Simulation summary

[GW (G₀W₀@r²SCAN)] magnesium cadmium vanadium oxide (MgCdV2O7) (space group C2): theoretical band-gap energy = 4.84 eV